RPBE//rev-vdW-DF2 gives the H2O* + I* → HI* + OH* step on the (0001) surface of Ru an activation barrier from the separately adsorbed reactants of 1.98 eV. rev-vdW-DF2 gives the Mo(CH3)F5* + H* → MoF5* + CH4* step on the (111) surface of Mo (remark: this method missed its lab check; a much lower path may exist; further bonds break past the saddle) an activation barrier from the separately adsorbed reactants of 1.12 eV.